Calculated properties

Formula  Symmetry  System  Method  Computed E_g [eV]
ordered Sn0.5Si1.5GeC  Cm, no. 8  (010) biaxial strain, ε = +1%  GFN1-xTB (tight binding)  0.00